First-principles data

ZnCa₃Ge₅O₁₄ in P321, hole-type charge carriers
functional: HSE06 + SOC
remark: The holes are so heavy that they may hop rather than move in bands, which the calculation assumes
900 K Seebeck coefficient when doped to 1e+18 carriers per cubic centimeter: 817 μV K⁻¹
900 K Seebeck coefficient when doped to 1e+19 carriers per cubic centimeter: 618 μV K⁻¹
900 K Seebeck coefficient when doped to 1e+20 carriers per cubic centimeter: 420 μV K⁻¹
900 K Seebeck coefficient when doped to 1e+21 carriers per cubic centimeter: 217 μV K⁻¹

RhSbSe in P2₁3, conduction electrons
functional: HSE06 + SOC
900 K Seebeck coefficient when doped to 1e+18 carriers per cubic centimeter: -509 μV K⁻¹
900 K Seebeck coefficient when doped to 1e+19 carriers per cubic centimeter: -584 μV K⁻¹
900 K Seebeck coefficient when doped to 1e+20 carriers per cubic centimeter: -390 μV K⁻¹
900 K Seebeck coefficient when doped to 1e+21 carriers per cubic centimeter: -197 μV K⁻¹

SnCsPS₄ in Pnma, conduction electrons
functional: r2SCAN + SOC
900 K Seebeck coefficient when doped to 1e+18 carriers per cubic centimeter: -710 μV K⁻¹
900 K Seebeck coefficient when doped to 1e+19 carriers per cubic centimeter: -512 μV K⁻¹
900 K Seebeck coefficient when doped to 1e+20 carriers per cubic centimeter: -314 μV K⁻¹
900 K Seebeck coefficient when doped to 1e+21 carriers per cubic centimeter: -120 μV K⁻¹

HoHO in F4̄3m, conduction electrons
functional: r2SCAN + SOC
900 K Seebeck coefficient when doped to 1e+18 carriers per cubic centimeter: -775 μV K⁻¹
900 K Seebeck coefficient when doped to 1e+19 carriers per cubic centimeter: -576 μV K⁻¹
900 K Seebeck coefficient when doped to 1e+20 carriers per cubic centimeter: -380 μV K⁻¹
900 K Seebeck coefficient when doped to 1e+21 carriers per cubic centimeter: -202 μV K⁻¹